1. AlBi₂ScO₆ [R3], +2% (0001) biaxial strain: SCAN (remark: doubtful) hole eff. mass (directional harmonic avg.) 2.619 m_e
2. Ge₂SbScSe₅, two-dimensional crystal: DFT (PBEsol) lattice parameter a 3.921 Å, average nearest-neighbor distance 2.726 Å, thickness excluding van der Waals radii 12.96 Å, shortest Se–neighbor distance in the first coordination shell 2.601 Å, longest Se–X distance (X = first-shell neighbor) 2.973 Å